{"compound": "manganese substituting for Si at the Σ3 (112)[1-10] symmetric tilt grain boundary in fluorite CoSi2", "system": "GB solute coverage = 2.89 atoms nm⁻²", "method": "r²SCAN", "shortest Mn-Co contact [Å]": 2.42, "shortest Mn-Si contact [Å]": 2.42, "Bader charge on the manganese solute [e]": 0.64, "dilation normal to the GB plane relative to the clean GB [Å]": -0.01, "Mn impurity moment [μ_B]": 3.20}